Calculations on the (110) surface of AgBiSF2 [Cmcm] (11.0 Å film) with HSE06 (remark: doubtful: the cells may differ in a second way, such as a distortion that only some of them made, so their differences needn't come from the stated change) yield a calculated Eg (direct) of 3.786 eV.
With vdW-DF-cx, we obtain for KLiHgF6(11-20) [P312] (5.4 Å thick film) a calculated Eg (direct) of 0.521 eV.
Calculations on YAlCO [P63mc] with r2SCAN yield a calculated Eg (direct) of 2.496 eV.
Calculations on a 2D form of Hf4ZrS4Se6 [Cm] (2-layer) with optB88-vdW yield a calculated Eg (direct) of 0.766 eV.
With HISS, we obtain for HfTi2SiC4(11-20) [P3m1] (5.0 Å thick film) a calculated Eg (direct) of 1.534 eV.
Calculations on MgSn4ZnO6 [Cm] with HSE06+D3 yield a calculated Eg (direct) of 1.683 eV and a direction-averaged hole mass mh (harmonic mean) of 0.565 m_e.
Calculations on Cs3H2F(001) [Immm] (19.6 Å thick film) with LDA yield a calculated Eg (direct) of 2.135 eV.
Calculations on MgAu2F8 [C2/m] with LDA yield a calculated Eg (direct) of 1.653 eV.